DFT results

compound	symmetry	system	theory	remark	result
intermetallic Pt4Cu2Al9	P3m1	neutral V_Pt center (site 1 of 4), 45-atom cell	r2SCAN+D3(BJ)-ATM+SOC	-	density of states within about 0.4 eV of the Fermi level 0.187 states/eV per atom
intermetallic Rh3NiZn4	P4/mmm	Ag_Rh center (8-fold site), 1 in 12	r2SCAN+SOC	doubtful	density of states within about 0.4 eV of the Fermi level 0.482 states/eV per atom
barium lanthanum aluminum oxide BaLaAl2O6	Fm-3m	K_La center, 1 in 4	DFT-HSE06	doubtful: the average over energy may be far from the value at the Fermi level itself, and can even change the other way	density of states within about 0.4 eV of the Fermi level 0.627 states/eV per atom
hafnium diantimonide	P4/nmm	neutral Sb_Hf center, 24-atom cell	optB88-vdW	-	density of states within about 0.4 eV of the Fermi level 0.389 states/eV per atom
intermetallic Mo4NiCuAl10	Pmmm	neutral V_Al center (next to 8 Al and 4 Mo), 32-atom cell	DFT-HSE06	-	density of states within about 0.4 eV of the Fermi level 0.351 states/eV per atom; spin polarisation near the Fermi level -29.29 %; net spin moment of the cell 3.508 μB; largest spin moment on one atom 1.106 μB
platinum palladium selenide PtPdSe4	C2/m	-	DFT (LDA)	-	density of states within about 0.4 eV of the Fermi level 0.272 states/eV per atom
yttrium iridium gallium germanide Y2Ir4GaGe3	P-4m2	-	SG4	-	density of states within about 0.4 eV of the Fermi level 0.519 states/eV per atom
strontium gold silicide SrAu3Si2	P-1	-	BLYP	-	density of states within about 0.4 eV of the Fermi level 0.374 states/eV per atom
tantalum niobium nitride TaNbN	P-3m1	neutral H_i center, 24-atom cell	DFT-r2SCAN	-	density of states within about 0.4 eV of the Fermi level 0.419 states/eV per atom
Sr2NbO4	I4/mmm	neutral O vacancy (next to 1 Nb), 35-atom cell	DFT-r2SCAN	-	density of states within about 0.4 eV of the Fermi level 0.302 states/eV per atom
Ti7NbMo2Ni2	I4mm	-	DFT-PBEsol	-	density of states within about 0.4 eV of the Fermi level 1.264 states/eV per atom; highest zone-centre vibration of the computed cell 273.7 cm⁻¹; energy of mixing from Ti4MoNi and Nb4MoNi in the P4/mmm structure 5.344 meV/atom
Hf4SiN2	Cmcm	In_Si center, 1 in 4	rev-vdW-DF2	-	density of states within about 0.4 eV of the Fermi level 0.377 states/eV per atom
MgHf2Ga9	P4/mmm	Ta substituting for Hf, 1 in 8	DFT-r2SCAN	-	density of states within about 0.4 eV of the Fermi level 0.369 states/eV per atom
scandium bismuth sulfide Sc2BiS	R-3m	-	r2SCAN-L	-	density of states within about 0.4 eV of the Fermi level 0.524 states/eV per atom
hafnium tungsten silicide HfWSi	Pnma	Ni_W center, 1 in 8	DFT-HSE06	-	density of states within about 0.4 eV of the Fermi level 0.299 states/eV per atom
intermetallic Ti5Ga2Sn	Fmmm	Sb_Sn center, 1 in 4	DFT-r2SCAN	-	density of states within about 0.4 eV of the Fermi level 1.167 states/eV per atom